{"formula": "gas-phase dissociative electron attachment e⁻ + MoMe(CO)3 → Mo(CO)3⁻ + CH3", "xc": "r2SCAN-D4//ωB97X-D3(BJ)", "remark": "not checked against measurements", "thermochemical reaction threshold ΔE(0 K) [eV]": 0.27}